First-principles data

r²SCAN predicts that cubic CrTi$_{3}$N$_{4}$ (space group Pm-3m, no. 221) has a theoretical energy band gap of 0.00 eV.
r2SCANh gives OsIrSiP7 (space group Pc) a theoretical energy band gap of 1.55 eV.
evGW0 predicts that monoclinic BaIr$_{2}$S$_{4}$ (space group P2$_{1}$/m, no. 11) has a theoretical energy band gap of 2.11 eV.
HSE06 gives trigonal InNbBO$_{3}$N (space group P3, no. 143) a theoretical energy band gap of 1.20 eV.